{"compound": "HfNbZn", "space_group": "Amm2", "method": "DFT-r2SCAN", "NN Nb–Nb separation [Å]": 2.77, "Hf–Zn nearest-neighbor distance [Å]": 2.81}
{"compound": "Sc4Fe7Ge6", "space_group": "Im-3m", "method": "DFT-r2SCAN", "Fe–Ge nearest-neighbor distance [Å]": 2.46, "Sc–Fe nearest-neighbor distance [Å]": 2.81}
{"compound": "BaCa2Mg3", "space_group": "P4/mmm", "method": "DFT-r2SCAN", "Ca–Mg nearest-neighbor distance [Å]": 3.41, "Ba–Mg nearest-neighbor distance [Å]": 3.80}
{"compound": "TbUSe4", "space_group": "C2/m", "method": "r2SCAN+rVV10", "U–Se nearest-neighbor distance [Å]": 2.72, "Tb–Se nearest-neighbor distance [Å]": 2.86}
{"compound": "Ba2Co2ClF7", "space_group": "P21/m", "method": "r2SCAN+U", "Co–F nearest-neighbor distance [Å]": 2.00, "Co–Cl nearest-neighbor distance [Å]": 2.52, "Ba–F nearest-neighbor distance [Å]": 2.64}
{"compound": "HfTiPd", "space_group": "P4/nmm", "method": "DFT-r2SCAN", "Ti–Pd nearest-neighbor distance [Å]": 2.73, "Hf–Pd nearest-neighbor distance [Å]": 2.88}
{"compound": "YCu2As2O4Te2", "space_group": "C2/m", "method": "DFT-r2SCAN", "As–O nearest-neighbor distance [Å]": 1.74, "Y–O nearest-neighbor distance [Å]": 2.33, "Cu–Te nearest-neighbor distance [Å]": 2.58}
{"compound": "BaCaMnS3", "space_group": "Pnma", "method": "DFT-r2SCAN", "Mn–S nearest-neighbor distance [Å]": 2.35, "Ca–S nearest-neighbor distance [Å]": 3.00, "Ba–S nearest-neighbor distance [Å]": 3.11}